Computed values

Calculations on a complex of substitutional B and Fe in an interstitial position in diamond cubic silicon (net charge +1, Cs with pseudo-C3v symmetry) with PBEsol at r2SCAN's lattice yield a ⟨d(B–Si)⟩ (defect B, 4 neighbors, 64-site cell, 1 k-point) of 2.112 Å.